SrNdGaO4 (Aem2, No. 39) by HSE (remark: 4f levels left out) -> computed minimum vertical gap between the valence and conduction bands 5.15 eV, computed band gap including spin-orbit coupling 5.13 eV
antifluorite Na2O by HSE -> computed minimum vertical gap between the valence and conduction bands 3.54 eV
Mg2SnGeP4 (I-4, No. 82) by HSE -> computed minimum vertical gap between the valence and conduction bands 2.27 eV, computed band gap including spin-orbit coupling 2.25 eV, theoretical density 3.22 g/cm3, signed distance to the hull of all other phases (positive above) 6 meV per atom
NaSr2(SO4)(SeO4)(OH) (P3121) by HSE -> computed minimum vertical gap between the valence and conduction bands 5.47 eV